Simulation summary

- FeLiF₆ (space group R3̄), +3.6% shear strain between [0001] and [11-20]: PBEsol0 maximum local spin moment 2.550 μ_B, E_strain 0.888 meV atom⁻¹, shear stress σs 0.667 GPa
- In₂HgSrGe (space group I4mm), -0.8% biaxial strain in the (110) plane: GGA-PBEsol (remark: doubtful) electronic density of states near the Fermi level (within about 0.2 eV) 0.309 states/eV per atom
- AgCuGa2O4 (space group P-6m2): PBEsol+U lowest optical phonon frequency at Γ (imaginary shown as negative) 39.88 cm-1, ε∞ (isotropic average) 5.705, zero-frequency electronic refractive index (directional average) 2.389
- Al2In2P2AsSb (space group P1): PBEsol+D3 (remark: doubtful: it includes the strain energy of another functional's geometry) mixing energy relative to In₄P₂AsSb and Al₄P₂AsSb in the I4̄ structure -4.296 meV atom⁻¹
- CuGeP₂ (space group I4̄2d), +2% biaxial strain in the (001) plane, other dimensions held: r²SCAN average distance from each atom to its closest neighbor 2.304 Å, smallest first-neighbour distance of germanium 2.368 Å, maximum distance from Ge to its first-shell neighbors 2.368 Å
- tetrarooseveltite (BiAsO₄): GGA-PBEsol GH 46.70 GPa, Young's modulus (Voigt–Reuss–Hill average) 126.1 GPa, elastic constant C11 212.9 GPa, elastic constant C12 136.1 GPa, elastic constant C13 98.15 GPa
- Mo₃Ta (space group Immm), +4.5% shear strain between [010] and [001]: HSE electronic density of states near the Fermi level (within about 0.2 eV) 0.370 states/eV per atom, ⟨vF⟩ 8.394 10⁵ m/s, E_strain 16.42 meV atom⁻¹, shear stress σs 7.273 GPa
- scheelite-type MoSrO₄: DD-RSH-CAM calculated bandgap energy 7.03 eV
- InSn (space group P4/mmm), at 1 GPa: MACE-MPA-0 (machine-learned potential) (remark: doubtful: it relaxed to a cell whose proportions differ from the given one's by over 8%) average volume per atom 26.7 Å³ per atom
- MoRu3Al2 (space group Cmmm): GGA-PBEsol electron-phonon resistivity at 300 K 19.3 μΩ-cm
- ordered Hf₀.₅Ti₀.₅Mo₃ (space group Cmmm): GGA-PBEsol electronic density of states near the Fermi level (within about 0.2 eV) 0.775 states/eV per atom, GH 79.96 GPa, Young's modulus (Voigt–Reuss–Hill average) 215.0 GPa, Poisson's ratio (Voigt–Reuss–Hill average) 0.344, isotropic aggregate VP 5.644 km s⁻¹, transverse acoustic velocity vT in polycrystalline form 2.752 km s⁻¹
- SiC (space group P4₂/mnm), -1% uniaxial strain along [100]: GFN1-xTB (tight binding) E_strain 1.117 meV atom⁻¹, tension-positive uniaxial stress -3.005 GPa
- Ga₃ZnZr₂ (space group R3̄m): r²SCAN average volume per atom 16.8 Å³ per atom
- Sc3SbSe2Te4 (space group R3m): SevenNet-l3i5+D3(BJ) (machine-learned potential) bulk modulus B0 39 GPa
- SnZnCs₂Cl₆ (space group Fm3̄m): LDA calculated smallest direct gap 2.442 eV
- CuGeSiP₃ (space group Cm): LDA electronic density of states near the Fermi level (within about 0.2 eV) 0.082 states/eV per atom
- Ga₂CaS₃Se (space group P1): HSE calculated bandgap energy 3.95 eV
- Cr₂MoNbC₂ (space group P4mm): SevenNet-0 (machine-learned potential) average volume per atom 11.1 Å³ per atom
- IrPt2Fe (space group Pmmm): PBEsol+DMFT (remark: not the ground state) maximum PM-phase persistent d-shell moment 2.475 μ_B, largest instantaneous d-shell moment m_inst 2.757 μ_B
- SnZnAu₂SeTe₃ (space group Cm): GGA-PBEsol electronic density of states near the Fermi level (within about 0.2 eV) 0.208 states/eV per atom, GH 14.57 GPa, Young's modulus (Voigt–Reuss–Hill average) 40.12 GPa, Poisson's ratio (Voigt–Reuss–Hill average) 0.376, isotropic aggregate VP 3.170 km s⁻¹, transverse acoustic velocity vT in polycrystalline form 1.411 km s⁻¹
- CoLaP (space group I4₁md), +1.6% biaxial strain in the (001) plane, other dimensions held: PET-OMat-S (machine-learned potential) E_strain 6.711 meV atom⁻¹, average in-plane normal stress (+ tensile, − compressive) 3.465 GPa
- Zr2NbVW2 (space group C2/m): BEEF-vdW average volume per atom 18.6 Å³ per atom
- TiSiC₂ (space group P6₃mc): PET-OMat-S (machine-learned potential) lowest optical phonon frequency at Γ (imaginary shown as negative) 102.4 cm-1
- CuCo₂Hf (space group P4/mmm): optPBE-vdW magnetic moment per atom 0.17 μB/atom